hexagonal WC (P-6m2, hexagonal), bound H–vacancy pair, with the vacancy on the C site,, H coordination: 6 W + 8 C, incl. E_f of the C vacancy, μ_H from H2(g), μ_C from elemental C; PBEsol on rescaled r2SCAN geometries (remark: not checked against measurements); solution energy without ZPE correction 2.78 eV; solution energy including r2SCAN zero-point energy 2.76 eV
gaseous BBrI⁻, singlet, anion of: bromoiodoboron; ωB97X-D3(BJ); B–Br separation 2.065 Å; B–I separation 2.372 Å; Br–B–I angle 102 degrees
bixbyite In2O3, C–H defect pair (C_O–H_i), charge +1, C1 symmetry, local vibrational mode: the 3rd highest of 6, a bend or wag of H across its bond to C; r²SCAN; ¹²C→¹³C isotope shift of the harmonic frequency for the defect's C atom -0.9 cm-1; ¹⁶O → ¹⁸O isotope shift of the harmonic frequency for an O atom 1.49 Å from the defect C atom -1.2 cm-1
otherwise H-covered Si(001)-2×1 with rebonded SB steps, reaction GeH4(g) → GeH3* + H* (dissociative adsorption) at two neighbouring rebonded atoms at a step's foot (bare Si and bare Si), 4.73 nm² cell; rev-vdW-DF2//r2SCAN+rVV10 (remark: not checked against measurements); E_ads before reaction (negative = bound) -0.37 eV; reaction energy at the most stable site found, from separated reactants to product -2.60 eV
gas-phase reaction PdCl2(cod) → PdCl2 + cod, cod: 1,5-cyclooctadiene; a collision-limit estimate on ωB97M-V//PBE0-D3(BJ) (remark: not checked against measurements; unsure, as CCSD(T) disagrees; spin-orbit coupling is treated only roughly); maximum possible log10 k∞ at 200 °C, k∞ in s⁻¹ -9.2; maximum possible log10 k∞ at 300 °C, k∞ in s⁻¹ -4.2; maximum possible log10 k∞ at 400 °C, k∞ in s⁻¹ -0.7
α-quartz GeO2 (P3_121, trigonal), Cu interstitial migration, path: the lowest for long-range travel along one line, charge +1; r²SCAN (remark: not checked against measurements); migration energy 0.23 eV; migration volume ΔVm = ∂Em/∂P 1.7 Å3; dE_m/dε for in-plane biaxial strain, (001) plane (ε > 0 in tension) -13 meV/%; smallest signed change in migration barrier per unit tensile strain over all orientations, uniaxial stress along [100] -24 meV/%; maximum strain derivative of the migration barrier over orientations, uniaxial stress along [100] (tensile strain positive) 7 meV/%
wurtzite AlN (P6_3mc, hexagonal), Ge substituting for Al, charge 0, spin 1/2, about Cs symmetry, nucleus: N with 3 Al at 1.86 to 1.90 Å and 1 Ge at 1.99 Å, 1.99 Å from the atom with the most spin, mean of 2 alike; HSE06 (remark: this charge is never the stable one); spin-up minus spin-down p occupation in the atom's PAW sphere 0.088 electrons
decomposition step of surface-bound cyclic C(CH2CH3)CH2CH2CH2CH to cyclic C(CH2CH3)CH2CH2CHCH plus adsorbed H on Rh(111); r2SCAN+rVV10//rev-vdW-DF2 (remark: the same calculation in rev-vdW-DF2 missed its lab check; the slab's lower magnetic state isn't used); ETS − EIS, with the adsorbed reactant as initial state 0.30 eV; saddle-point energy with respect to the gaseous reactant -1.52 eV
SiO2 (amorphous, Si:OH = 6:1, model formula Si36O75H6), reaction Si-O + HCl → Si-Cl + H-O of one molecule with one Si-O bond, for one representative 1.59 Å Si–O bond, attacked Si coordinated by 4 O, leaving O by 2 Si, Si–O–Si angle 172°; r2SCAN+rVV10 (remark: this method missed its lab check on reaction energies; the glass is a bond-switching model; the attacked bond doesn't fully break); reaction energy relative to the gas-phase molecule and the pristine glass (negative = exothermic) 1.07 eV
the aqueous cleavage of the Si-H bond of Si(SiH3)2(OH)-H (a cluster model of silicon) by HF, 3 further explicit waters, etchant at 1 mol/L, associative path; ωB97M-V/C-PCM//B3LYP-D4 (remark: this method missed its lab check; the change with temperature is unreliable); log10 of the Eyring rate constant per bond (s⁻¹) at 80 °C and 1 M etchant 1.1
amorphous In-Ga-Zn oxide (In:Ga:Zn = 2:1:1), O atom (bonded to 3 In and 1 Zn at 1.89 to 2.19 Å), defect-free, quenched sample 7; r²SCAN (remark: such values missed their lab check; a learned potential made the glass); oxygen-17 quadrupolar coupling C_Q 1.55 MHz; asymmetry parameter η of the electric field gradient tensor 0.41
amorphous ternary oxide containing indium and gallium in a mole ratio of 1 to 1, O atom (bonded to 1 In and 2 Ga at 1.82 to 2.09 Å), quenched structure 4, no defects; r²SCAN (remark: such values missed their lab check; a learned potential made the glass); oxygen-17 quadrupolar coupling C_Q 5.29 MHz; asymmetry parameter η of the electric field gradient tensor 0.30
HF(a) + O(a) → OH(a) + F(a) on Mo(110); rev-vdW-DF2 (remark: not checked against measurements); ΔrE for separately adsorbed species -0.56 eV
amorphous Al2O3 surface bearing 7.2 OH groups per nm², reaction Mo(C6H6)2 → Mo(C6H6)* + C6H6 at a full inhibitor layer of bis(dimethylamino)dimethylsilane (bound by SiMe2(NMe2)2 + H* → SiC4H12N* + C2H7N; 1.8 per nm²), less one molecule per cell,, simulation cell cross-section 1.11 nm²; HSE06-D3(BJ)//r2SCAN+rVV10 (remark: not checked against measurements; a structure isn't fully relaxed; one patch of a glass that a learned potential made; the slab has a lower form); reaction energy from the separated reactants to the separated products 1.59 eV
interstitial H in amorphous InGaZnO4 of low density (4.75 g/cm³), 168-atom sample no. 8; HSE06 (remark: a learned potential made the glass; not checked against measurements; the RPA puts such levels lower in energy); charge transition level ε(+1/-1) below the CBM using the lowest-energy site of each charge state (-1 state restricted to the hydride) -0.80 eV; EC − ε(+1/-1) with each charge state at its lowest-energy site -0.43 eV
Si-doped t-ZrO2 (P42/nmc, 6.25% Si on cation sites), in-plane cell vectors of the polar phase's (111) plane scaled by 0% biaxial strain, own orientation of lowest energy, one special quasi-random Zr30Si2O64 cell; r2SCAN+rVV10; Z*(Si), mean 3.87 e; Z*(Zr), mean 5.39 e; Z*(O), mean -2.65 e